First-principles data

Lu$_{4}$SO$_{5}$ (C2, No. 5)
functional: MACE-MPA-0+D3(BJ) (machine-learned potential)
enthalpy of formation: -3.5 eV atom⁻¹

ZrSSe (P63mc)
functional: PET-OMAD-S (machine-learned potential)
remark: doubtful: it includes the strain energy of another functional's geometry
enthalpy of formation: -1.3 eV atom⁻¹

CoSbS (cobalt antimony sulfide) (P2$_{1}$3, No. 198)
functional: MS2
remark: doubtful: it includes the strain energy of another functional's geometry
enthalpy of formation: -0.5 eV atom⁻¹

Cu2ZrP2 (P-3m1)
functional: PET-MAD-S 1.6 (machine-learned potential)
enthalpy of formation: -0.8 eV atom⁻¹

Hg$_{3}$CdI$_{3}$Br$_{5}$ (Pmm2, No. 25)
functional: revPBE+D3
remark: doubtful: it includes the strain energy of another functional's geometry
enthalpy of formation: -0.6 eV atom⁻¹

AuInCa$_{4}$N$_{2}$ (Amm2, No. 38)
functional: PBEsol
enthalpy of formation: -0.8 eV atom⁻¹

Ge$_{2}$SiC (P3m1, No. 156)
functional: PBEsol
enthalpy of formation: 0.4 eV atom⁻¹

FeMnNaAs$_{2}$ (Cmme, No. 67)
functional: r2SCAN
remark: doubtful: it includes the strain energy of another functional's geometry
enthalpy of formation: -0.3 eV atom⁻¹